{"formula": "Fe2Co4InAl", "sg": "R-3m", "xc": "SCAN", "theoretical electronic band gap [eV]": 0.00}
{"formula": "CuAu-ordered AlGaAs2", "sg": "P-4m2", "case": "-0.5% uniaxial strain along [100]", "xc": "GW (G₀W₀@PBE)", "theoretical electronic band gap [eV]": 1.83}